Calculated properties

Cd2 Mg1 S3 [Cmc2₁] | r2SCAN | hole mass along the b-axis: 1.5 m_0 | m*_h,a: 1.6 m_0 | effective mass of holes in the c direction: 1.7 m_0
ordered CdTe₀.₅Se₀.₅ [P4̄m2] | r²SCAN+rVV10 | effective hole mass parallel to the ab plane: 0.55 m_0 | effective mass of holes in the c direction: 0.70 m_0
C₃₂H₃₄Cl₄O₆W₂ [P1̄] | r²SCAN+rVV10 | m*_h,a: 34 m_0
chalcopyrite LiInSe₂ | r²SCAN+rVV10 | effective hole mass parallel to the ab plane: 0.96 m_0 | effective mass of holes in the c direction: 0.89 m_0